formula; space group; system; functional; longitudinal acoustic velocity (polycrystalline average) [km s⁻¹]; transverse sound velocity v_t of the polycrystalline aggregate [km s⁻¹]; elastic Debye temperature θ_D [K]
tetragonal Ni-Ag-Pb compound Ni₂AgPb; P4/mmm, tetragonal; -; DFT (r2SCAN); 3.853; 1.675; 226.9
orthorhombic iridium copper oxide IrCuO₄; Cmmm, orthorhombic; -; DFT (r2SCAN); 5.934; 2.914; 448.7
cubic lithium lutetium nickel germanide LiLuNiGe; F4̄3m, cubic; -; MACE-MPA-0 (machine-learned potential); 4.686; 2.713; 363.3
cubic Hf-Al compound Hf₃Al; Pm3̄n, cubic; -; PET-OMat-S (machine-learned potential); 4.010; 2.220; 268.6
orthorhombic Co-Pt compound Co₂Pt₇; Fmmm, orthorhombic; -; DFT (r2SCAN); 4.406; 2.213; 302.8
cubic Ta-Ni compound Ta₃Ni; Pm3̄n, cubic; -; DFT (r2SCAN); 4.804; 2.588; 339.2
cubic Al₆Ba₄O₁₂S; I4̄3m, cubic; -; MACE-MPA-0 (machine-learned potential); 5.725; 3.125; 386.6
trigonal VTi₃C₂P₂; P3̄m1, trigonal; -; DFT (PBEsol); 8.641; 4.896; 711.5
cubic Li-V-Pt-Zn compound LiVPtZn; F4̄3m, cubic; fixed LiNbPtZn cell; PET-OMat-S (machine-learned potential); 3.889; 2.147; 289.5
V6NiPd; Pm-3; -; SevenNet-l3i5 (machine-learned potential); 5.941; 2.564; 363.2
orthorhombic zinc iron oxide ZnFeO₂; Pmmm, orthorhombic; -; DFT (PBEsol); 6.262; 2.898; 456.1
BaPbGe2O6; Fm-3m; -; MACE-MPA-0 (machine-learned potential); 5.951; 3.385; 485.1
monoclinic Al₅P₂AsSb₂; Cm, monoclinic; -; PET-OMAD-S (machine-learned potential); 5.594; 3.123; 358.9
cubic Nb-Pd compound NbPd₇; Fm3̄m, cubic; under an applied pressure of 3 GPa; SevenNet-l3i5 (machine-learned potential); 5.126; 2.290; 309.3
cubic Ti-Pt-In compound Ti₆PtIn; Pm3̄, cubic; -; MACE-MPA-0 (machine-learned potential); 5.401; 2.687; 351.1
cubic Ta-Pt compound TaPt₂; Fd3̄m, cubic; -; MACE-MPA-0 (machine-learned potential); 4.465; 2.389; 312.6
Sr2AuSb; Fm-3m; -; PET-OMat-S (machine-learned potential); 3.140; 1.769; 186.2
cubic Ti-Mo compound TiMo₃; Fm3̄m, cubic; -; EAM (force field); 6.286; 3.404; 448.4
cubic Mg-Ni-Ag compound Mg₂NiAg; Fm3̄m, cubic; -; MACE-MPA-0 (machine-learned potential); 4.231; 1.991; 262.7
tetragonal V-W-Fe compound V₅WFe₄; P4/mmm, tetragonal; -; rVV10; 5.920; 2.842; 407.9
cubic zinc selenide Zn₉Se₈; Fm3̄m, cubic; -; SevenNet-l3i5 (machine-learned potential); 2.675; 1.364; 158.1
cubic gold indium oxide Au₆InO₈; Fm3̄m, cubic; -; MACE-MPA-0 (machine-learned potential); 3.614; 1.075; 141.9
triclinic Al₂PAs; P1, triclinic; -; SevenNet-0 (machine-learned potential); 6.598; 3.471; 411.7
cubic Cr-Ru-Fe-Ga compound CrRuFeGa; F4̄3m, cubic; -; PET-OMat-S (machine-learned potential); 5.733; 2.996; 429.6